DFT results

Task: estimate the DFT (r2SCAN) result for GaRhCo$_2$Sc$_4$ (R$\bar{3}$m, no. 166).
Answer: average net Bader charge per Sc atom 1.49 e, average net Bader charge per Co atom -1.19 e, average net Bader charge per Rh atom -2.09 e and average net Bader charge per Ga atom -1.49 e

Q: What does DFT (r2SCAN) give for AgCaGe$_2$O$_6$ (C2/c, no. 15)?
A: The average net Bader charge per Ag atom is 1.02 e, the average net Bader charge per Ca atom is 1.62 e, the average net Bader charge per Ge atom is 2.48 e and the average net Bader charge per O atom is -1.27 e.

Task: estimate the DFT (r2SCAN) result for Rh$_2$La$_8$C (C2/m, no. 12).
Answer: average net Bader charge per La atom 0.72 e, average net Bader charge per Rh atom -1.88 e and average net Bader charge per C atom -2.00 e

Task: estimate the DFT (r2SCAN) result for olivine-type HoNaGeO$_4$.
Answer: average net Bader charge per Na atom 0.88 e, average net Bader charge per Ho atom 2.25 e, average net Bader charge per Ge atom 2.41 e and average net Bader charge per O atom -1.39 e

Q: What does DFT (r2SCAN) give for NbNaAs$_2$O$_7$ (P1, no. 1)?
A: The average net Bader charge per Na atom is 0.91 e, the average net Bader charge per Nb atom is 2.84 e, the average net Bader charge per As atom is 2.35 e and the average net Bader charge per O atom is -1.21 e.

Q: What does DFT (r2SCAN) give for Cr$_5$GaSe$_8$ (C2/m, no. 12)?
A: The average net Bader charge per Ga atom is 0.65 e, the average net Bader charge per Cr atom is 1.25 e and the average net Bader charge per Se atom is -0.86 e.

Task: estimate the DFT (r2SCAN) result for ZnTiHfC (R3m, no. 160).
Answer: average net Bader charge per Hf atom 1.54 e, average net Bader charge per Ti atom 1.52 e, average net Bader charge per Zn atom -0.93 e and average net Bader charge per C atom -2.13 e

Task: estimate the DFT (r2SCAN) result for KP2TeO8 (P-3).
Answer: average net Bader charge per K atom 0.92 e, average net Bader charge per P atom 3.85 e, average net Bader charge per Te atom 2.96 e and average net Bader charge per O atom -1.45 e

Task: estimate the DFT (r2SCAN) result for Sr2Pd4Ga3Al (P-4m2).
Answer: average net Bader charge per Sr atom 1.41 e, average net Bader charge per Pd atom -1.18 e, average net Bader charge per Ga atom 0.18 e and average net Bader charge per Al atom 1.34 e

Q: What does DFT (r2SCAN) give for PtIr$_2$Ca$_8$ (Cm, no. 8)?
A: The average net Bader charge per Ca atom is 1.15 e, the average net Bader charge per Ir atom is -3.29 e and the average net Bader charge per Pt atom is -2.62 e.

Q: What does DFT (r2SCAN) give for Zn$_6$TiSc$_5$ (Cmmm, no. 65)?
A: The average net Bader charge per Sc atom is 1.44 e, the average net Bader charge per Ti atom is 0.98 e and the average net Bader charge per Zn atom is -1.36 e.

Task: estimate the DFT (r2SCAN) result for CaWO4 (Cmc21).
Answer: average net Bader charge per Ca atom 1.65 e, average net Bader charge per W atom 3.17 e and average net Bader charge per O atom -1.21 e

Q: What does r2SCAN+rVV10 give for GdO$_2$H$_2$Cl (Pnma, no. 62)?
A: The average net Bader charge per Gd atom is 2.22 e, the average net Bader charge per O atom is -1.31 e, the average net Bader charge per H atom is 0.59 e and the average net Bader charge per Cl atom is -0.77 e.

Task: estimate the DFT (r2SCAN) result for Pd$_2$La$_6$N (P2$_1$/c, no. 14).
Answer: average net Bader charge per La atom 0.96 e, average net Bader charge per Pd atom -1.93 e and average net Bader charge per N atom -1.81 e

Task: estimate the DFT (r2SCAN) result for Y4CoSn8 (Pmm2).
Answer: average net Bader charge per Y atom 1.58 e, average net Bader charge per Co atom -0.65 e and average net Bader charge per Sn atom -0.71 e

Q: What does DFT (r2SCAN) give for CuMnZr$_4$ (P4/mcc, no. 124)?
A: The average net Bader charge per Zr atom is 0.67 e, the average net Bader charge per Mn atom is -1.30 e and the average net Bader charge per Cu atom is -1.37 e.

Task: estimate the r2SCAN+rVV10 result for BLiP₂Rb₂ (C2/m, No. 12).
Answer: average net Bader charge per Rb atom 0.77 e, average net Bader charge per Li atom 0.88 e, average net Bader charge per B atom -1.09 e and average net Bader charge per P atom -0.66 e

Task: estimate the DFT (r2SCAN) result for EuNi2B2C (I4/mmm).
Answer: average net Bader charge per Eu atom 1.49 e, average net Bader charge per Ni atom -0.09 e, average net Bader charge per B atom 0.51 e and average net Bader charge per C atom -2.33 e

Q: What does r2SCAN+U give for FeCsPO$_4$ (P2$_1$, no. 4)?
A: The average net Bader charge per Cs atom is 0.90 e, the average net Bader charge per Fe atom is 1.48 e, the average net Bader charge per P atom is 3.87 e and the average net Bader charge per O atom is -1.56 e.

Task: estimate the DFT (r2SCAN) result for NiHfSb (P$\bar{6}$m2, no. 187).
Answer: average net Bader charge per Hf atom 1.60 e, average net Bader charge per Ni atom -0.76 e and average net Bader charge per Sb atom -0.84 e

Task: estimate the DFT (r2SCAN) result for Ga$_3$Rh$_2$Y (P6/mmm, no. 191).
Answer: average net Bader charge per Y atom 1.68 e, average net Bader charge per Rh atom -0.96 e and average net Bader charge per Ga atom 0.08 e

Q: What does DFT (r2SCAN) give for Al₃C₃Ho (P6₃/mmc, No. 194)?
A: The average net Bader charge per Ho atom is 1.76 e, the average net Bader charge per Al atom is 2.34 e and the average net Bader charge per C atom is -2.93 e.

Q: What does r2SCAN+rVV10 give for Ti$_2$K$_5$S$_6$ (C2/c, no. 15)?
A: The average net Bader charge per K atom is 0.83 e, the average net Bader charge per Ti atom is 1.70 e and the average net Bader charge per S atom is -1.26 e.

Q: What does DFT (r2SCAN) give for Y6ZnS4 (Cmcm)?
A: The average net Bader charge per Y atom is 1.53 e, the average net Bader charge per Zn atom is -2.25 e and the average net Bader charge per S atom is -1.73 e.

Q: What does DFT (r2SCAN) give for Al$_7$Ga$_4$Ag (P$\bar{3}$m1, no. 164)?
A: The average net Bader charge per Ag atom is -0.62 e, the average net Bader charge per Ga atom is -0.49 e and the average net Bader charge per Al atom is 0.37 e.

Task: estimate the r2SCAN+rVV10 result for RhPd$_2$Te$_6$ (C2/m, no. 12).
Answer: average net Bader charge per Pd atom -0.17 e, average net Bader charge per Rh atom -0.18 e and average net Bader charge per Te atom 0.08 e

Task: estimate the DFT (r2SCAN) result for CsKB$_2$F$_8$ (R$\bar{3}$m, no. 166).
Answer: average net Bader charge per Cs atom 0.96 e, average net Bader charge per K atom 0.92 e, average net Bader charge per B atom 2.52 e and average net Bader charge per F atom -0.86 e

Q: What does DFT (r2SCAN) give for Au$_8$Cu$_4$Sr (I4/mmm, no. 139)?
A: The average net Bader charge per Sr atom is 1.46 e, the average net Bader charge per Cu atom is 0.29 e and the average net Bader charge per Au atom is -0.33 e.

Task: estimate the DFT (r2SCAN) result for CaGeSiO$_5$ (C2/c, no. 15).
Answer: average net Bader charge per Ca atom 1.63 e, average net Bader charge per Ge atom 2.62 e, average net Bader charge per Si atom 3.31 e and average net Bader charge per O atom -1.51 e

Q: What does r2SCAN+rVV10 give for YCe$_3$Cs$_4$Se$_8$ (R$\bar{3}$m, no. 166)?
A: The average net Bader charge per Cs atom is 0.77 e, the average net Bader charge per Ce atom is 1.82 e, the average net Bader charge per Y atom is 1.99 e and the average net Bader charge per Se atom is -1.32 e.

Q: What does r2SCAN+rVV10 give for C$_8$H$_2$CdCl$_2$O$_4$ (P2$_1$/c, no. 14)?
A: The average net Bader charge per Cd atom is 1.43 e, the average net Bader charge per H atom is 0.13 e, the average net Bader charge per C atom is 0.46 e, the average net Bader charge per O atom is -1.24 e and the average net Bader charge per Cl atom is -0.19 e.

Q: What does DFT (r2SCAN) give for InAu$_4$Mn (P4/mmm, no. 123)?
A: The average net Bader charge per Mn atom is 1.07 e, the average net Bader charge per Au atom is -0.49 e and the average net Bader charge per In atom is 0.90 e.